a single Ir adatom on Ag(111) by r2SCAN+rVV10 -> shortest adatom–Ag bond length at the saddle point of the hop with the lowest activation energy 2.58 Å, saddle-point height over the outermost atom of the clean surface, lowest-energy hopping path 1.87 Å, Bader charge at the transition state of the lowest-barrier hop -0.26 e, magnitude of the adatom's Hirshfeld magnetic moment (spin only) at the easiest hop's transition state 1.60 Bohr magnetons
a single W adatom on one layer of pseudomorphic Ag on Pt(111) by PBEsol (remark: the added element's arrangement is assumed) -> shortest adatom–Ag bond length at the saddle point of the hop with the lowest activation energy 2.62 Å, saddle-point height over the outermost atom of the clean surface, lowest-energy hopping path 2.07 Å, Bader charge at the transition state of the lowest-barrier hop 0.38 e, magnitude of the adatom's Hirshfeld magnetic moment (spin only) at the easiest hop's transition state 3.82 Bohr magnetons
individual ruthenium adatom on a two-monolayer pseudomorphic silver film on Mo(110) by r2SCAN+rVV10 (remark: the added element's arrangement is assumed) -> shortest adatom–Ag bond length at the saddle point of the hop with the lowest activation energy 2.63 Å, saddle-point height over the outermost atom of the clean surface, lowest-energy hopping path 2.05 Å, Bader charge at the transition state of the lowest-barrier hop 0.15 e, magnitude of the adatom's Hirshfeld magnetic moment (spin only) at the easiest hop's transition state 2.85 Bohr magnetons
a single Ag adatom on one layer of pseudomorphic Ag on Ru(0001) by r2SCAN+rVV10 (remark: the added element's arrangement is assumed) -> shortest distance to an Ag atom at the most stable adsorption site 2.72 Å, perpendicular height over the clean surface's highest atom, in the most favorable site 2.20 Å, net atomic charge from Bader analysis at the most stable site 0.05 e, unsigned Hirshfeld spin moment of the adatom in its ground-state adsorption site 0.00 Bohr magnetons, hcp−fcc hollow-site energy difference 0.012 eV
Ru monomer on a monolayer of Ag strained pseudomorphically to W(110) by r2SCAN+rVV10 (remark: the clean slab's structure differs between functionals; the added element's arrangement is assumed) -> shortest distance to an Ag atom at the most stable adsorption site 2.63 Å, perpendicular height over the clean surface's highest atom, in the most favorable site 1.91 Å, net atomic charge from Bader analysis at the most stable site 0.12 e, unsigned Hirshfeld spin moment of the adatom in its ground-state adsorption site 2.69 Bohr magnetons